1. monoclinic hafnium dioxide, defect pair of a N dopant on an O site and a Ta dopant on a Hf site, on the O site with 4 Hf neighbours at a mean 2.20 Å, net spin 0 μB at charge 0 and 1 μB at charge -1: HSE06 acceptor ionization energy (0/−) 5.06 eV, (0/−) charge transition level below the CBM 0.66 eV
2. a Si vacancy near the interface of SiO2 on Si0.75Ge0.25(001) strained to Si, 3.5 Å into the Si0.75Ge0.25 from interface 1, at a site bonded to 1 Ge + 3 Si: HSE06 (remark: one site in one model; one charge is only metastable; the defect moves or rebonds away from this site; a nearby site is lower; a lower state of another sort isn't counted; includes a wider rearrangement of the stack; this method missed its lab check; includes rebonding) ΔQ (+2/0) 20.5 amu^½ Å
3. 4H-silicon carbide, defect pair of an Al dopant on a Si site and a F dopant on a C site, 4H polytype, charge +1, spin 1/2, on the hexagonal site of Si and the quasi-cubic site of C, about Cs symmetry, nucleus: Si with 4 C at 1.88 to 1.92 Å, 2.91 Å from the atom with the most spin, mean of 2 alike: r2SCAN on HSE06 geometries (remark: this charge is never the stable one; the isotropic part lacks core polarization) isotropic part of the ²⁹Si hyperfine tensor -19.9 MHz, anisotropic ²⁹Si hyperfine constant b (A∥ = a + 2b) -0.90 MHz
4. elementary step Pt(CH<sub>3</sub>)F<sub>5</sub>* + H* → PtF<sub>5</sub>* + CH<sub>4</sub>* on Pt(111): harmonic transition-state theory on RPBE//rev-vdW-DF2 (remark: the saddle is only one stage's, and another may be higher; DFT didn't follow the whole path) log10 of the forward rate coefficient in s⁻¹ per surface site at 200 °C, for unit coverages of the reactants -8.5, log10 of the forward rate coefficient in s⁻¹ per surface site at 300 °C, for unit coverages of the reactants -4.8, log10 of the forward rate coefficient in s⁻¹ per surface site at 400 °C, for unit coverages of the reactants -2.3, base-10 logarithm of the per-site reverse rate constant in s⁻¹ at 300 °C and unit coverages -4.5